Computed values

At the N12-SX level, a (100)-oriented SrTe2 surface [I4/mcm, no. 140] (10.4 Å thick layer) shows an ionization energy of 5.01 eV.
According to PBEsol, Cu4Si [I4/m, no. 87] has a bulk modulus of 169 GPa.
At the HSEsol level, a (010)-oriented S2SeY2 surface [Immm, no. 71] (10.7 Å thick layer) (remark: doubtful: it includes the strain energy of another functional's geometry) shows a surface energy of 0.48 J/m2.
At the MS-B86bl level, Va(Si)^{0} (site 2 of 2) in NpSi3 [P4/mmm, no. 123] (simulation box of 32 atoms) shows a density of states within about 0.4 eV of the Fermi level of 1.218 states/eV per atom, a spin polarisation near the Fermi level of 0.85 % and a largest spin moment on one atom of 2.724 μB.
According to r2SCAN, Co(Pd) in FeNi7Pd2 [P2/m, no. 10] (1 of 6 replaced) has a lattice constant a of 6.189 Å, a lattice constant b of 2.566 Å, a lattice constant c of 7.498 Å, a mean distance from the doped site to its 12 nearest neighbours of 2.535 Å and a change in volume per atom of -1.379 %.
At the r2SCAN level, a (11-20)-oriented RbS2Sc surface [R-3m, no. 166] (7.6 Å thick layer) shows a surface energy of 0.50 J/m2.
According to SevenNet-0 (machine-learned potential), Ba7GaBi2O2 [I4/mmm] has a bulk modulus of 33 GPa.
At the r2SCAN level, a (110)-oriented IrNiO4 surface [I4_1md, no. 109] (4.4 Å thick layer) (remark: doubtful: the cell isn't fully relaxed) shows an electron affinity of 6.18 eV.
At the HSE06 level, Va(V)^{0} in N5Nb3V2 [P-6m2, no. 187] (simulation box of 40 atoms) (remark: doubtful) shows a net spin moment of the cell of 1.25 μB and a largest spin moment on one atom of 1.097 μB.
At the HISS level, Al3Co2 [I4/mmm, no. 139] shows a density of states within about 0.2 eV of the Fermi level of 0.195 states/eV per atom, a spin polarisation near the Fermi level of 27.28 % and a largest spin moment on one atom of 1.059 μB.
According to r2SCAN, TaNbO5 [P2/m] has a calculated widest gap near the Fermi level of 2.260 eV and a calculated gap between filled and empty levels of 2.260 eV.
According to PBEsol, Mn(Cu) in stannite-type Cu2Se4SnZn (1 of 8 replaced) (remark: doubtful: the moment doesn't fit the electron count, so bands are partly filled on this k-mesh) has a net spin moment of the cell of 4.518 μB and a largest spin moment on one atom of 4.031 μB.
At the HSE06 level, ordered Sc0.2In0.8N [Cm, no. 8] shows a lattice constant a of 11.63 Å, a lattice constant b of 3.515 Å, a lattice constant c of 8.582 Å, a density of 6.257 g/cm³, a mean distance to the nearest neighbour of 2.132 Å and a β of the conventional cell of 119.6 °.
According to r2SCAN+D3(BJ)-ATM+SOC, Hf2ZrSnS8 [C2/m] has a volume of 22.9 Å³/atom.
At the r2SCAN level, CsRbCu2F6 [I422] shows a shear modulus (Hill average) of 21.45 GPa, a Young's modulus (Hill average) of 54.28 GPa, an energy of mixing from CsCuF3 and RbCuF3 in the I4/mcm structure of 9.788 meV/atom, a Poisson's ratio (Hill average) of 0.265, a longitudinal speed of sound in a polycrystal of 3.673 km/s and a transverse speed of sound in a polycrystal of 2.076 km/s.
According to vdW-DF-cx, an isolated sheet of ordered Sb2S1.5Te1.5 [P2/m, no. 10] (thickness 1 layer) (remark: doubtful: it includes the strain energy of another functional's geometry) has a formation energy of -0.14 eV/atom.